When 2H-MoS2 (P63/mmc) with a substitutional Ta_Mo density of 7.7×10²⁰ cm⁻³ (4.17% of the Mo sublattice) (bulk layered structure, periodically repeated neutral impurities, r2SCAN+rVV10 lattice of the pure host, spin-orbit coupling not included) is calculated with HSE06 on r²SCAN+rVV10 geometries (remark: not checked against measurements), the energy of the conduction valley at K relative to the band edge (undoped host) is 0.001 eV and the change on doping in the energy of the conduction valley at K relative to the band edge is 0.027 eV.
When 2H-MoS2 (P63/mmc) with Br on 6.25% of the S sites (2.3×10²¹ cm⁻³) (bulk layered crystal, periodic array of neutral dopants, at the undoped r2SCAN+rVV10 lattice, no spin-orbit coupling) is calculated with r²SCAN on r²SCAN+rVV10 geometries (remark: not checked against measurements; its carriers are neither clearly free nor bound), the energy of the conduction valley at K relative to the band edge (undoped host) is 0.064 eV and the change on doping in the energy of the conduction valley at K relative to the band edge is 0.185 eV.
When 2H-MoTe2 (P63/mmc) with P on 2.08% of the Te sites (5.4×10²⁰ cm⁻³) (bulk layered crystal, periodic array of neutral dopants, at the undoped r2SCAN+rVV10 lattice, no spin-orbit coupling) is calculated with r²SCAN on r²SCAN+rVV10 geometries (remark: not checked against measurements; its carriers are neither clearly free nor bound), the energy of the conduction valley at K relative to the band edge (undoped host) is 0.139 eV, the change on doping in the energy of the conduction valley at K relative to the band edge is -0.042 eV and the depth of the valence valley at K below the valence band edge (undoped host) is 0.071 eV.
We ran r²SCAN on r²SCAN+rVV10 geometries on 2H-MoTe2 (P63/mmc) with Ta on 3.12% of the Mo sites (4.1×10²⁰ cm⁻³) (bulk layered crystal, periodic array of neutral dopants, at the undoped r2SCAN+rVV10 lattice, no spin-orbit coupling) (remark: not checked against measurements) and found that its energy of the conduction valley at K relative to the band edge (undoped host) is 0.139 eV, its change on doping in the energy of the conduction valley at K relative to the band edge is 0.004 eV, its depth of the valence valley at K below the valence band edge (undoped host) is 0.071 eV and its change on doping in the depth of the valence valley at K below the valence band edge is -0.031 eV.